First-principles data

rVV10 predicts that a neutral Pd vacancy in PdSnSe3 (C2/m) (30-atom cell, from the pure elements) has a defect formation energy of 1.91 eV.
HSE12s gives the (110) surface plane of Hf2Pt3Pd (P4mm) (7.2 Å film) a calculated band gap of 0.00 eV.
r²SCAN+D3(BJ) predicts that the Bi_Sb defect (3-fold site) in Sb2AsSe2 (C2/m) (1 in 12) has a cell parameter a of 11.12 Å, a cell length b of 4.043 Å, a length of lattice vector c of 12.91 Å, a mean dopant–neighbour distance over the 3 closest atoms of 2.783 Å and a relative change in mean atomic volume of 0.217 %.
PBEsol predicts that the Cu_Pd defect in Co3Pt2Pd2Ni (P-4m2) (1 in 8) has a substitution energy E_sub of 0.16 eV.
PET-OMAD-S (machine-learned potential) gives the (11-20) surface plane of CaYCu2Ge2 (P-3m1) (6.3 Å film) a γ_surf of 1.38 J/m2.
HISS predicts that a neutral Ca vacancy (3-fold site) in Ca3Ir2B (C2/c) (24-atom cell) has a density of states within about 0.4 eV of the Fermi energy of 0.321 states/eV per atom.
MACE-MPA-0 (machine-learned potential) predicts that Ca2Ti2S3O3 (Fmm2) (remark: doubtful: the cell and its end members may not have kept one structure) has an excess enthalpy over a mechanical mixture of I4/mcm CaTiO3 and I4/mcm CaTiS3 of -28.20 meV/atom.
PBEsol gives Ti2VFe (P4/mmm) (remark: without LO-TO splitting) a highest-frequency Γ mode without LO–TO splitting of 309 1/cm.
HSE06 gives the (11-20) surface of YCuSe2 (P3m1) (8.1 Å film) an E_vac − E_VBM of 5.38 eV.
r2SCAN gives the (110) surface of Hf4CN3 (P4/mmm) (9.1 Å film) a density of states within about 0.2 eV of the Fermi energy of 0.256 states/eV per atom.
vdW-DF-C09 predicts that CoPd2PtSe6 (R-3) has a density of states within about 0.4 eV of the Fermi energy of 0.606 states/eV per atom and an excess enthalpy over a mechanical mixture of R-3 CoPd3Se6 and R-3 CoPt3Se6 of 14.97 meV/atom.
GFN1-xTB (tight binding) predicts that the P_Se defect (site 4 of 4) in Mo3ReSe8 (Imm2) (1 in 16) (remark: doubtful: it relaxed to a cell whose proportions differ from the given one's by over 8%) has a density of states within about 0.4 eV of the Fermi energy of 0.238 states/eV per atom.
HSE06 gives the (100) surface plane of RbAuS2 (P4/mbm) (15.3 Å film) an E_vac − E_VBM of 6.05 eV.
r²SCAN+rVV10 predicts that the (100) surface of Cu2ZnO3 (Pmmn) (7.8 Å film) has a calculated Eg (direct) of 0.263 eV.
HSE06 gives a thin film exposing the (10-10) face of Y6MnSn2 (about 14 Å thick (on the ordered crystal's own axes)) an E_vac − EF of 3.08 eV.
HISS gives ScNbCo4 (F-43m) a density of states within about 0.4 eV of the Fermi energy of 0.600 states/eV per atom.
r2SCAN predicts that the (010) surface plane of Fe2Pt3Al (Cmmm) (11.7 Å film) has a net magnetic moment μ of 1.17 Bohr magnetons per atom.
PET-OMat-S (machine-learned potential) predicts that SrPd4Bi2 (P42/mnm) has a ΔHf of -0.44 eV per atom.
r2SCAN predicts that Sr4Ca6PdIr3 (P1) has a calculated band gap of 0.00 eV.
LDA gives CaLi4AsP (P2/m) (remark: doubtful: it includes the strain energy of another functional's geometry) an excess enthalpy over a mechanical mixture of R-3m CaLi4P2 and R-3m CaLi4As2 of 2.203 meV/atom.
SOGGA predicts that the (11-20) surface plane of CaSn2Te3 (P-3m1) (6.7 Å film) (remark: doubtful: it includes the strain energy of another functional's geometry) has a γ_surf of 0.58 J/m2.
LDA predicts that the Pb_Al defect (site 5 of 5) in Ag3Al5 (P4mm) (1 in 20) has a density of states within about 0.4 eV of the Fermi energy of 0.334 states/eV per atom.
r²SCAN+rVV10 predicts that MgAg6Al (P4/mmm) has a density of states within about 0.4 eV of the Fermi energy of 0.268 states/eV per atom.
PET-OMat-S (machine-learned potential) predicts that the (10-10) surface plane of Y6FeSn2 (P-62m) (13.9 Å film) has a γ_surf of 0.92 J/m2.
r2SCAN predicts that ordered RbPt2Se0.5S2.5 (Cm) has an electron effective mass of 0.47 mₑ.
SOGGA gives the neutral V_Au defect (site 1 of 2) in Nb13Au3 (Pmmm) (32-atom cell) a density of states within about 0.4 eV of the Fermi energy of 1.106 states/eV per atom.
HSE06 predicts that Nb3Mo3Si2 (R32) has a calculated band gap of 0.00 eV.
PBEsol predicts that the (001) surface of Y2Pt (Pnma) (8.7 Å film) has a density of states within about 0.4 eV of the Fermi energy of 0.999 states/eV per atom.
SCAN+rVV10 gives ordered Al0.125In0.625Ga0.25Te0.25Se0.75 (Pm) (remark: doubtful: it includes the strain energy of another functional's geometry) an excess enthalpy over a mechanical mixture of R3m In3GaTeSe3 and R3m Al3GaTeSe3 of -4.214 meV/atom.
HSE06 predicts that the (100) surface of TiPd2Au4 (C2/m) (13.5 Å film) has a density of states within about 0.2 eV of the Fermi energy of 0.371 states/eV per atom.
HSE06 gives ordered Cs0.5Rb1.5Cd2OSe2 (P1) a volume per atom of 28.5 Å^3/atom.
r2SCAN predicts that the Hf_Te defect in alpha-TeO2 (1 in 8) has a cell parameter a of 4.946 Å, a length of lattice vector c of 7.277 Å, a mean dopant–neighbour distance over the 4 closest atoms of 2.056 Å and a relative change in mean atomic volume of -1.564 %.